Simulation summary

| formula | method | calculated Eg (Tauc) [eV] |
|---|---|---|
| a-As16Te84 | r²SCAN with HSE06's shift | 0.715 |